Simulation summary

* rutile GeO2 (P42/mnm), Sb on Ge's site, in its lowest form at each charge: HSE06 (remark: not checked against measurements) change in charged-state formation energy at E_F = VBM, q = +1, hydrostatic ΔV/V = -1.5% 152 meV, change in charged-state formation energy at E_F = VBM, q = +1, hydrostatic ΔV/V = +1.5% -146 meV, ΔE_form (-2% biaxial strain, (001) plane, q = +1, E_F at VBM) 210 meV, ΔE_form (+2% biaxial strain, (001) plane, q = +1, E_F at VBM) -186 meV, ΔE_f (q = +1, E_F = E_VBM) at -1% strain under uniaxial stress along [100] 20 meV, ΔE_f (q = +1, E_F = E_VBM) at +1% strain under uniaxial stress along [100] -34 meV
* amorphous In-Ga-Zn-O (In:Ga:Zn = 4:1:1), Zn atom (bonded to 4 O; 2.31 Å from the defect) at an O vacancy holding two H (charge 0; as two H on metals; the missing O was bonded to 3 In; nearest metals In at 2.1 Å, In at 2.2 Å, In at 2.2 Å, In at 3.0 Å and In at 3.4 Å): HSE06 on r²SCAN geometries (remark: such values missed their lab check; a learned potential made the glass) QCC C_Q for Zn-67 23.3 MHz
* a-Ru36Ta54C10, melted and then quenched: r²SCAN on PBEsol geometries (remark: a learned potential made the glass) approximate fraction of the projected DOS at the Fermi energy on Ru atoms 44 %, approximate fraction of the projected DOS at the Fermi energy on Ta atoms 55 %, approximate fraction of the projected DOS at the Fermi energy on C atoms 1 %
* OsSi (Pm-3m), freestanding nanowire (growth direction [110], diameter 0.56 nm), wire stoichiometry Os4Si4, 8 atoms in the 1D unit cell: r²SCAN (remark: this method missed its lab check on elements' work functions; magnetic here, unlike the bulk, perhaps spuriously) Φ 4.92 eV
* V_Ga near the interface of pseudomorphic Al0.5Ga0.5N on GaN(0001), 6.2 Å inside GaN from its Ga-polar (0001) interface with Al0.5Ga0.5N (interface 1), bonded to 4 N: r²SCAN (remark: one site in one model; a broken-symmetry spin state; the same calculation in HSE06 missed its lab check) Hubbard U of the defect level, U_eff, with q = 0 as the middle charge state 0.89 eV
* amorphous Si2N2O with 1.7 NH2, 3.4 OH and 3.4 NH per nm², etch step (*NH)2(*O)SiF + HCl(g) → (*NH)2SiClF + *OH (HCl breaking the Si-O back bond), at the Si that starts bonded to F at 1.59, O at 1.64, N at 1.69 and N at 1.71 Å, whose 1.64 Å bond breaks, 1.18 nm² cell: r²SCAN+rVV10 (remark: its edge-sharing tetrahedra may be unusually reactive; one patch of a glass that a learned potential made; one site of one small amorphous model; the surface is metastable, as it has a lower form) length of the new silicon–chlorine bond in the reaction product 2.04 Å, length of the new oxygen–hydrogen bond in the reaction product 0.97 Å
* zinc-blende GaP (F-43m), Hf on Ga's site, charge -1, spin 1, about C3v symmetry, nucleus: Hf with 4 P at 2.48 to 2.49 Å, part of the defect and with the most spin: HSE06 net unpaired spin inside the atomic Voronoi polyhedron 0.940 electrons, s-projected spin magnetization within the atom's PAW sphere 0.005 electrons, integrated p spin density inside the atomic PAW sphere 0.004 electrons, d contribution to the site's PAW-sphere spin magnetisation 0.659 electrons
* surface reaction CH3CHNCH3_ads → CH3CNCH3_ads + H_ads on CoSi2(110), Co/Si termination: harmonic transition-state theory on RPBE//rev-vdW-DF2 log₁₀ of the forward rate constant k_f (s⁻¹) at 200 °C 10.7, log₁₀ of the forward rate constant k_f (s⁻¹) at 300 °C 11.1, log₁₀ of the forward rate constant k_f (s⁻¹) at 400 °C 11.3, log10 of the reverse rate constant in s⁻¹ at 300 °C, per site at unit coverages 9.0, log10 of the reaction probability per incident gas molecule at 300 °C -2.2
* amorphous In-Ga-Zn-O (In:Ga:Zn = 2:1:3), O atom (bonded to 4 Zn; 3.04 Å from the defect) at an O vacancy holding one H (charge +1; as H on metal; the missing O was bonded to 2 In and 2 Zn; nearest metals Zn at 2.0 Å, In at 2.3 Å, In at 2.3 Å, Zn at 3.0 Å and Zn at 3.1 Å): r²SCAN (remark: such values missed their lab check; a learned potential made the glass) ¹⁷O quadrupole coupling constant (C_Q) -2.88 MHz, asymmetry parameter η of the electric field gradient tensor 0.38
* dissociative attachment process e + OsO3F2 → F + OsO3F⁻ in the gas phase: CCSD(T)//ωB97X-D3(BJ) (remark: not checked against measurements; some of this molecule's thresholds have a large triples correction) minimum energy thermochemically required for the reaction at 0 K -0.10 eV
* the gas-phase abstraction SiH(N(CH3)2)3 + Br → SiH(N(CH2)(CH3))(N(CH3)2)2 + HBr: r²SCAN-D4//ωB97X-D3(BJ) Δ_rH(298 K) -3.1 kJ mol⁻¹
* silicon dangling bond with two Si neighbors and one O neighbor, near the interface between Si(001) and HfSiO4, 0.6 Å into the Si from interface 2, the lower (001) face of Si against HfSiO4, total charge 0, reaction: Si• + H2S → Si-SH + H: RPBE (remark: one path at one site in one model; the bonds that change differ from those named; the released atom ends up bonded, not free; not checked against measurements) reverse reaction barrier 0.68 eV